Simulation summary

PET-OMat-S (machine-learned potential) gives neutral V_Pt in cubic Pt3Cd [Pm-3m, #221] (32-atom cell, Pt-rich growth conditions) a formation energy of 0.98 eV.
r²SCAN predicts that rhombohedral NaBiH6 [R-3, #148] (biaxially strained by -1.5% in the (0001) plane) has a N(E) within ~0.4 eV of E_F of 0.049 states/eV per atom.
LDA gives a (111) slab of alpha-lithium oxide (13.2 Å thick layer) a valence band maximum below the vacuum level of 4.42 eV.
GGA-PBE gives MgCdS2 [P3m1] a volume per atom of 24.6 Å³/atom.
GGA-PBE gives P_O (site 2 of 3) in thortveitite-type magnesium pyroarsenate (7.14% P doping) a net spin magnetisation per cell of 1 Bohr magnetons and a largest atomic spin magnetic moment of 0.381 Bohr magnetons.
GGA-PBEsol predicts that Se substituting for As in Ca2Y2CAs2 [P-6m2] (12.5% Se) (remark: doubtful) has a N(E) within ~0.4 eV of E_F of 0.255 states/eV per atom.
SCAN gives a (111) slab of cubic magnesium germanide (7.3 Å thick layer) a conduction band minimum below the vacuum level of 2.49 eV.
GGA-PBE gives the (100) surface of WMo2 [Fmmm] (7.8 Å film) a N(E) within ~0.2 eV of E_F of 1.071 states/eV per atom.